crystal & case & functional & remark & result \\
\hline
Pca21-phase HfO$_2$ with calcium on 3.12% of its cation sites, 1.56% of its O sites vacant to compensate and a further 1.56% vacant without compensation & zero stress, single Hf$_{31}$CaO$_{62}$ SQS, lowest-energy unconstrained switching path found, 32 f.u. reversed & DFT (PBEsol) & not checked against measurements; a path that begins at a vacancy wasn't tried & energy barrier for polarization reversal 54.3 meV per formula unit \\
w-Ga$_{0.75}$Sc$_{0.25}$N:Gd with Gd at 12.5% of cation sites & fully relaxed, one Ga$_{30}$Sc$_{12}$Gd$_6$N$_{48}$ SQS, uniform switching through the layered hexagonal (P6_3/mmc) structure & DFT (PBEsol) & not checked against measurements & energy barrier for polarization reversal 178.1 meV per formula unit; E$_{reversed}$ − E$_{initial}$ (dopants fixed in place) 2.7 meV per formula unit \\
polar orthorhombic (Pca2_1) Hf$_{0.5}$Zr$_{0.5}$O$_2$, Y on 6.25% of cation sites, Ti on 3.12% of cation sites, compensating O vacancies on 1.56% of O sites & 0 GPa, one Zr$_{15}$Hf$_{14}$Y$_2$TiO$_{63}$ quasirandom supercell, spatially uniform +P to −P switching, cross-plane oxygen motion through Pbcm & DFT (PBEsol) & not checked against measurements & energy barrier for polarization reversal 140.6 meV per formula unit; E$_{reversed}$ − E$_{initial}$ (dopants fixed in place) 6.5 meV per formula unit; spontaneous polarization P$_s$ (half the switched charge along c) 67.3 μC cm⁻² \\
w-Al$_{0.75}$Sc$_{0.25}$N:B with B at 8.33% of cation sites & (0001) epitaxial film, biaxial strain of -2%, alloy modelled by one Al$_{32}$Sc$_{12}$B$_4$N$_{48}$ SQS, spatially uniform P reversal passing through hexagonal BN-like layers & r²SCAN+rVV10 & not checked against measurements & energy barrier for polarization reversal 298.5 meV per formula unit; E$_{reversed}$ − E$_{initial}$ (dopants fixed in place) -0.6 meV per formula unit \\
wurtzite Al$_{0.67}$Sc$_{0.33}$N alloyed with Be at 4.17% of the metal sites and O at 4.17% of the non-metal sites & zero stress, single Al$_{30}$Sc$_{16}$Be$_2$N$_{46}$O$_2$ SQS, lowest-energy unconstrained switching path found, 48 f.u. reversed & DFT (r2SCAN) & not checked against measurements & energy barrier for polarization reversal 54.6 meV per formula unit \\
wurtzite AlN with 8.33% Ca and 8.33% Ge on the cation sublattice & zero stress, single Al$_{40}$Ca$_4$Ge$_4$N$_{48}$ SQS, lowest-energy unconstrained switching path found, 48 f.u. reversed & DFT-LDA & not checked against measurements & energy barrier for polarization reversal 79.4 meV per formula unit \\
wurtzite GaN alloyed with Zn at 8.33% of the metal sites and O at 8.33% of the non-metal sites & zero stress, single Ga$_{44}$Zn$_4$N$_{44}$O$_4$ SQS, lowest-energy unconstrained switching path found, 48 f.u. reversed & DFT (r2SCAN) & not checked against measurements & energy barrier for polarization reversal 107.0 meV per formula unit \\
polar orthorhombic (Pca21) ZrO2 with Sc on 6.25% of the cation sites, compensating vacancies on 1.56% of the O sites and uncompensated vacancies on 1.56% of the O sites & stress-free, one quasi-random Zr30Sc2O62 cell, uniform polarization reversal with the polar and spacer layers swapping roles & r²SCAN+rVV10 & not checked against measurements & energy barrier for polarization reversal 34.4 meV per formula unit; E$_{reversed}$ − E$_{initial}$ (dopants fixed in place) 9.2 meV per formula unit; spontaneous polarization P$_s$ (half the switched charge along c) 53.1 μC cm⁻² \\
wurtzite GaN with La on 8.33% of the cation sites & (0001) film at +1% biaxial strain, one quasi-random Ga44La4N48 cell, lowest unconstrained path found for polarization reversal in 48 formula units & HSE06 on r²SCAN+rVV10 geometries & not checked against measurements & energy barrier for polarization reversal 79.9 meV per formula unit \\
polar orthorhombic Hf$_{0.5}$Zr$_{0.5}$O$_2$ with Te substituting for 12.5% of the cations & 0 GPa, one Hf$_{14}$Zr$_{14}$Te$_4$O$_{64}$ quasirandom supercell, spatially uniform +P to −P switching, tetragonal pathway & HSE06 on r²SCAN+rVV10 geometries & not checked against measurements; the tetragonal structure is distorted & energy barrier for polarization reversal 68.6 meV per formula unit \\
w-AlN:In with In at 8.33% of cation sites & (0001) film, in-plane biaxial strain +2%, a single quasi-random Al$_{44}$In$_4$N$_{48}$ configuration, best (lowest) unconstrained path found for reversing P in 48 f.u. & r²SCAN+rVV10 & not checked against measurements & energy barrier for polarization reversal 85.6 meV per formula unit \\
polar o-ZrO$_2$ with 6.25% of the cations replaced by Gd and 1.56% of the O sites left vacant as compensation & (001) thin film, in-plane biaxial strain +2%, one Zr$_{30}$Gd$_2$O$_{63}$ quasirandom supercell, homogeneous ferroelectric switching along the Pbcm path in which O²⁻ penetrates the cation planes & HSE06 on r²SCAN+rVV10 geometries & not checked against measurements & energy barrier for polarization reversal 191.7 meV per formula unit \\
polar o-ZrO$_2$ with 6.25% of the cations replaced by Sc and 1.56% of the O sites left vacant as compensation & (111)-oriented film at 0% epitaxial strain, biaxial, one Zr$_{30}$Sc$_2$O$_{63}$ special quasirandom structure, uniform switching through the t-phase & HSE06 on r²SCAN+rVV10 geometries & not checked against measurements & energy barrier for polarization reversal 30.9 meV per formula unit \\
polar o-HfO$_2$ with 9.38% of the cations replaced by Co and 4.69% of the O sites left vacant as compensation & 0 GPa, one Hf$_{29}$Co$_3$O$_{61}$ quasirandom supercell, spatially uniform +P to −P switching, tetragonal pathway & DFT (PBEsol) & not checked against measurements & energy barrier for polarization reversal 21.9 meV per formula unit; E$_{reversed}$ − E$_{initial}$ (dopants fixed in place) 6.9 meV per formula unit \\
w-GaN:La with La at 4.17% of cation sites & fully relaxed, one Ga$_{46}$La$_2$N$_{48}$ SQS, uniform switching through the layered hexagonal (P6_3/mmc) structure & HSE06 on r²SCAN+rVV10 geometries & not checked against measurements & energy barrier for polarization reversal 467.9 meV per formula unit \\
polar o-HfO$_2$ with 3.12% of the cations replaced by Ba and 1.56% of the O sites left vacant as compensation & (111) film, -2% biaxial strain, Hf$_{31}$BaO$_{63}$ SQS cell, homogeneous polarization switching with polar and spacer layers interchanged & r²SCAN+rVV10 & not checked against measurements & energy barrier for polarization reversal 72.7 meV per formula unit; E$_{reversed}$ − E$_{initial}$ (dopants fixed in place) 45.6 meV per formula unit; spontaneous polarization P$_s$ (half the switched charge along c) 52.6 μC cm⁻²; out-of-plane spontaneous polarisation 31.3 μC cm⁻² \\
polar o-ZrO$_2$ with 6.25% of the cations replaced by Cd and 3.12% of the O sites left vacant as compensation & 0 GPa, one Zr$_{30}$Cd$_2$O$_{62}$ quasirandom supercell, spatially uniform +P to −P switching, tetragonal pathway & HSE06 on r²SCAN+rVV10 geometries & not checked against measurements & energy barrier for polarization reversal 30.3 meV per formula unit \\
polar orthorhombic Pca21 phase of ZrO$_2$ in which strontium replaces 6.25% of the cations, filling consecutive cation planes normal to c one at a time, and 3.12% of the oxygen atoms are removed for charge balance & shift-across path via Pbcm (O crosses the cation planes), homogeneous reversal, Zr$_{30}$Sr$_2$O$_{62}$ cell, zero stress & DFT-LDA & not checked against measurements & energy barrier for polarization reversal 132.0 meV per formula unit; E$_{reversed}$ − E$_{initial}$ (dopants fixed in place) -0.1 meV per formula unit; spontaneous polarization P$_s$ (half the switched charge along c) 61.5 μC cm⁻² \\
HfO$_2$ in the polar orthorhombic Pca2_1 structure doped with Sn at 3.12% of cation sites and containing uncompensated O vacancies at 3.12% of O sites & 0 GPa, one Hf$_{31}$SnO$_{62}$ quasirandom supercell, spatially uniform +P to −P switching, cross-plane oxygen motion through Pbcm & HSE06 on r²SCAN+rVV10 geometries & not checked against measurements & energy barrier for polarization reversal 197.9 meV per formula unit \\
polar o-ZrO$_2$ with 3.12% of the cations replaced by Zn and 1.56% of the O sites left vacant as compensation & 0 GPa, one Zr$_{31}$ZnO$_{63}$ quasirandom supercell, spatially uniform +P to −P switching, cross-plane oxygen motion through Pbcm & DFT (r2SCAN) & not checked against measurements & energy barrier for polarization reversal 134.1 meV per formula unit; E$_{reversed}$ − E$_{initial}$ (dopants fixed in place) 0.0 meV per formula unit; spontaneous polarization P$_s$ (half the switched charge along c) 67.3 μC cm⁻² \\
ZrO$_2$ in space group Pca2₁ (No. 29) & (001)-oriented film under +1% epitaxial (biaxial) strain, coherent switching in which polar and spacer layers interchange & DFT-LDA & not checked against measurements & energy barrier for polarization reversal 44.1 meV per formula unit; spontaneous polarization P$_s$ (half the switched charge along c) 53.4 μC cm⁻² \\
ZrO$_2$ in the polar orthorhombic Pca2_1 structure doped with Ge at 3.12% of cation sites and containing uncompensated O vacancies at 1.56% of O sites & 0 GPa, one Zr$_{31}$GeO$_{63}$ quasirandom supercell, spatially uniform +P to −P switching, tetragonal pathway & DFT (PBEsol) & not checked against measurements & energy barrier for polarization reversal 34.6 meV per formula unit; E$_{reversed}$ − E$_{initial}$ (dopants fixed in place) 24.8 meV per formula unit; spontaneous polarization P$_s$ (half the switched charge along c) 48.6 μC cm⁻² \\
polar o-HfO$_2$ with 3.12% of the cations replaced by Be and 1.56% of the O sites left vacant as compensation & zero stress, single Hf$_{31}$BeO$_{63}$ SQS, lowest-energy unconstrained switching path found, 32 f.u. reversed & DFT-LDA & not checked against measurements & energy barrier for polarization reversal 40.4 meV per formula unit \\
polar o-phase (Pca21) Hf$_{0.25}$Zr$_{0.75}$O$_2$ containing uncompensated O vacancies at a site concentration of 4.69% & 0 GPa, one Zr$_{24}$Hf$_8$O$_{61}$ quasirandom supercell, spatially uniform +P to −P switching, cross-plane oxygen motion through Pbcm & DFT (r2SCAN) & not checked against measurements & energy barrier for polarization reversal 126.6 meV per formula unit; E$_{reversed}$ − E$_{initial}$ (dopants fixed in place) 3.3 meV per formula unit; spontaneous polarization P$_s$ (half the switched charge along c) 65.5 μC cm⁻² \\